Calculated properties

crystal; symmetry; system; theory; lowest q = 0 optical phonon frequency ν_opt (minus sign if imaginary) [cm^-1]
delta-AuSn; P63/mmc; -; DFT (PBEsol); 53.32
ZnHgTe2; P3m1; -; DFT (PBEsol); 18.45
SiO2; C2; -1.6% (010) biaxial strain; hybrid DFT (HSE06); 37.51
GaIn3As3Sb; Cm; -; DFT (PBEsol); 40.30
PtTe; R-3m; -2.4% uniaxial deformation along [1-100]; r2SCAN+D3(BJ); 88.95
GeAs2STe3; R3m; -; rVV10; 14.07
NbSe2IBr; P-1; -; HSE06+D3(BJ); 61.80
Zn2Pb2Bi3As; C2; -; PET-OMAD-S (machine-learned potential); 26.00